Computed values

amorphous InGaZnO4 (cooled at 3 K/ps), Ga atom (bonded to 4 O; 2.67 Å from the defect) at an O vacancy (charge +2; the missing O was bonded to 1 In, 1 Ga and 2 Zn; nearest metals Zn at 2.2 Å, In at 2.5 Å, Ga at 2.7 Å, Zn at 3.0 Å and In at 3.5 Å) by LAK on r²SCAN geometries (remark: such values missed their lab check; a learned potential made the glass; includes a lasting rearrangement of the glass) → ⁷¹Ga quadrupolar coupling constant C_Q -26.2 MHz